First-principles data

HgSnCl6 in P312, (0001) surface by r²SCAN+rVV10 -> ionization energy 7.92 eV
cubic LaH3(1 1 1) surface by GGA-PBE -> ionization energy 3.28 eV
NaAl3Ti2O9 in R-3, (0001) surface by r²SCAN -> ionization energy 3.87 eV
rhombohedral Ba2CaB6O12(01-15) surface in R-3 by r²SCAN+rVV10 -> ionization energy 5.88 eV
CsBaAs in F-43m, (110) surface by r²SCAN+rVV10 -> ionization energy 2.51 eV
triclinic TaSbO5(1 0 0) surface in P-1 by r²SCAN -> ionization energy 6.91 eV
LiBiO2 in C2/c, (100) surface by r²SCAN+D4 -> ionization energy 5.25 eV
MgBrCl in P-3m1, (0001) surface by r²SCAN+rVV10 -> ionization energy 7.69 eV
1T-HfS2(0001) surface in P-3m1 by r²SCAN+rVV10 -> ionization energy 6.69 eV
brannerite-type ZnV2O6(2 0 1) surface in C2/m by r²SCAN+rVV10 -> ionization energy 8.45 eV
tetragonal Cs2PdBr4(1 1 1) surface in P4/mmm by r²SCAN+rVV10 -> ionization energy 5.87 eV
orthorhombic InAlS3(0 1 0) surface in Cmc2_1 by r²SCAN+rVV10 -> ionization energy 7.16 eV